Calculated properties

Calculations on Si self-diffusion along the Σ9 (114)[1-10] symmetric tilt grain boundary in diamond-cubic Si (charge 0) with DFT (r2SCAN) (remark: not checked against measurements) yield a formation energy of the Si vacancy of 2.79 eV and a formation energy of the Si self-interstitial of 2.36 eV.